First-principles data

[PBEsol+DMFT] TiTaW2 in Pmmm, No. 47: long-time d-shell moment in the paramagnet (maximum over sites) = 0.193 μB, max. d-shell μ_inst = 1.606 μB, quasiparticle mass enhancement = 1.074
[PBEsol+DMFT] Mg2Ti2Zr in I4/mmm, No. 139: long-time d-shell moment in the paramagnet (maximum over sites) = 0.285 μB, max. d-shell μ_inst = 1.748 μB, quasiparticle mass enhancement = 1.228
[PBEsol+DMFT] LaFeRhSi2 in F222, No. 22: long-time d-shell moment in the paramagnet (maximum over sites) = 0.242 μB, max. d-shell μ_inst = 1.745 μB, quasiparticle mass enhancement = 1.232
[PBEsol+DMFT] La2Ru3Pt in R-3m: long-time d-shell moment in the paramagnet (maximum over sites) = 0.155 μB, max. d-shell μ_inst = 1.563 μB, quasiparticle mass enhancement = 1.222
[PBEsol+DMFT] ordered W0.5Mo0.5Si2 in P4/mmm, No. 123: long-time d-shell moment in the paramagnet (maximum over sites) = 0.000 μB, max. d-shell μ_inst = 1.662 μB, quasiparticle mass enhancement = 1.029
[PBEsol+DMFT] Rh4Ga3Ge in P4/mmm, No. 123: long-time d-shell moment in the paramagnet (maximum over sites) = 0.066 μB, max. d-shell μ_inst = 1.176 μB, quasiparticle mass enhancement = 1.086
[PBEsol+DMFT] MnHfBr6 in R-3: long-time d-shell moment in the paramagnet (maximum over sites) = 4.859 μB, max. d-shell μ_inst = 4.874 μB
[PBEsol+DMFT] Zr3VIn2C2 in P3m1, No. 156: long-time d-shell moment in the paramagnet (maximum over sites) = 0.379 μB, max. d-shell μ_inst = 1.889 μB, quasiparticle mass enhancement = 1.256
[PBEsol+DMFT] WPd2 in Immm, +1% biaxial strain in the (001) plane: long-time d-shell moment in the paramagnet (maximum over sites) = 0.019 μB, max. d-shell μ_inst = 0.810 μB, quasiparticle mass enhancement = 1.020
[PBEsol+DMFT] SrMnGe in P4/nmm, No. 129, +1% uniaxial deformation along [001]: long-time d-shell moment in the paramagnet (maximum over sites) = 2.567 μB, max. d-shell μ_inst = 3.004 μB
[PBEsol+DMFT] AlB2-type NbB2, (10-10) biaxial strain, ε_∥ = +1.6%, ε_⊥ = 0: long-time d-shell moment in the paramagnet (maximum over sites) = 0.076 μB, max. d-shell μ_inst = 1.681 μB, quasiparticle mass enhancement = 1.069
[PBEsol+DMFT] MnCdCl2 in C2/m, No. 12: long-time d-shell moment in the paramagnet (maximum over sites) = 4.850 μB, max. d-shell μ_inst = 4.865 μB
[PBEsol+DMFT] ScPtPdIn in F-43m: long-time d-shell moment in the paramagnet (maximum over sites) = 0.000 μB, max. d-shell μ_inst = 0.697 μB, quasiparticle mass enhancement = 1.006
[PBEsol+DMFT] ZrRhSi in Pnma, No. 62: long-time d-shell moment in the paramagnet (maximum over sites) = 0.051 μB, max. d-shell μ_inst = 1.209 μB, quasiparticle mass enhancement = 1.036
[PBEsol+DMFT] LaTaNbPt2 in I-4m2, No. 119: long-time d-shell moment in the paramagnet (maximum over sites) = 0.249 μB, max. d-shell μ_inst = 1.778 μB, quasiparticle mass enhancement = 1.058
[PBEsol+DMFT] LaScRh in P4/nmm, No. 129: long-time d-shell moment in the paramagnet (maximum over sites) = 0.024 μB, max. d-shell μ_inst = 1.188 μB, quasiparticle mass enhancement = 1.014
[PBEsol+DMFT] Ti2InN in R3m, No. 160: long-time d-shell moment in the paramagnet (maximum over sites) = 0.130 μB, max. d-shell μ_inst = 1.564 μB, quasiparticle mass enhancement = 1.199
[PBEsol+DMFT] MgAg2TiS4 in I-4, No. 82: long-time d-shell moment in the paramagnet (maximum over sites) = 0.000 μB, max. d-shell μ_inst = 1.474 μB
[PBEsol+DMFT] ZrRu2In in Fm-3m, No. 225: long-time d-shell moment in the paramagnet (maximum over sites) = 0.125 μB, max. d-shell μ_inst = 1.469 μB, quasiparticle mass enhancement = 1.156
[PBEsol+DMFT] Mn3WV8 in P-4m2: long-time d-shell moment in the paramagnet (maximum over sites) = 2.770 μB, max. d-shell μ_inst = 3.218 μB
[PBEsol+DMFT] CrW2 in C2/m: long-time d-shell moment in the paramagnet (maximum over sites) = 0.146 μB, max. d-shell μ_inst = 1.894 μB, quasiparticle mass enhancement = 1.131
[PBEsol+DMFT] NbAu4 in I4/m, No. 87: long-time d-shell moment in the paramagnet (maximum over sites) = 0.476 μB, max. d-shell μ_inst = 1.843 μB, quasiparticle mass enhancement = 1.240
[PBEsol+DMFT] LaTiPt2Ge2 in P-3m1, No. 164, fixed LaScPt2Ge2 cell: long-time d-shell moment in the paramagnet (maximum over sites) = 0.308 μB, max. d-shell μ_inst = 1.603 μB, quasiparticle mass enhancement = 1.165
[PBEsol+DMFT] LaLuCu2O4 in P-3m1, No. 164: long-time d-shell moment in the paramagnet (maximum over sites) = 0.000 μB, max. d-shell μ_inst = 0.386 μB